Calculated properties

compound  space group  method  result
BiHgO2I  Pbcn  HSE06 hybrid DFT  calculated minimum vertical gap between the valence and conduction bands 2.27 eV
SiAsTe3  P2/m  HSE06 hybrid DFT  calculated electronic band gap 1.51 eV
K2Ge2O5  P-43m  r2SCAN meta-GGA  ΔH_f -1.83 eV/atom
CaMnO2  R-3m, No. 166  r2SCAN meta-GGA  average volume per atom 12.2 Å^3/atom